First-principles data

BaSrCuAsO (Pm, no. 6) by AM05 (remark: doubtful: it includes the strain energy of another functional's geometry) → mixing energy relative to Ba2CuAsO and Sr2CuAsO in the P21/m structure 10.62 meV/atom